Calculated properties

compound, space group, case, lab value, method, remark, result
O1 Pb1 Y2, P4/nmm, -, -, r²SCAN, -, shear modulus 45 GPa; elastic modulus (E) 114 GPa
As1 Sc5 Se4, I4/m, -, -, r²SCAN, -, magnetic moment 0.00 μB/atom
FeZn2, I4/mmm, elements: metals, -, r²SCAN, -, formation energy E_f of the most favorable swap defect between two different elements 0.45 eV
tetragonal lithium indium oxide, -, -, -, r²SCAN, -, self-trapped hole level depth 1.32 eV; self-trapping energy for holes 0.249 eV
Sc31SbO32(O2)16, Cm, -, -, r²SCAN, -, enthalpy of formation -3.06 eV per atom
Zr2PCl2, P-3m1, -, -, r2SCAN+D4, -, volumetric mass density 4.34 g/cc; energy relative to the most stable decomposition products 12 meV per atom; DOS at EF 0.26 per eV per atom
AuBe5-type ZrNi5, F-43m, (111) surface, -, r²SCAN, -, specific surface energy 2.32 J/m²
Bi2 Se2 Te1, R3m, -, Bi2 Se2 Te1 (R-3m): formation enthalpy = -128 kJ/mol, optB86b-vdW, -, enthalpy of formation -0.34 eV per atom
As1 Ni4 Y1, Cmmm, -, -, r²SCAN, -, enthalpy of formation -0.49 eV per atom
Be26 Sb1 Se27(110) surface, F4̄3m, -, -, r²SCAN, -, vacuum work function 5.10 eV
Li4Mn3Ti2O10, P-1, -, -, r2SCAN+U, -, calculated energy gap 1.19 eV
TlNdTe2, R-3m, -, -, r²SCAN, -, ε∞ (r2SCAN) 9.11
Al1 Si2 Zr2(210) surface, P4/mbm, -, -, r²SCAN, -, specific surface energy 1.41 J/m²
Cs8K8Pb15AuCl48, P1, -, -, r2SCAN+rVV10, the magnetic order is undecided, maximum local magnetic moment 0.43 Bohr magnetons; saturation magnetic polarisation Js 0.00 T; ferromagnetic stabilization energy relative to the lowest competing magnetic order -1 meV per magnetic atom
pseudobrookite cobalt dititanate, -, -, -, r2SCAN+U, -, shear modulus 70 GPa; elastic modulus (E) 188 GPa
As2S3, P21/c, "start: r²SCAN, carriers: holes", -, "G₀W₀@r2SCAN, with spin-orbit coupling where it matters, at 300 K", -, DOS mass of holes mdh from G0W0 quasiparticle bands 1.77 m₀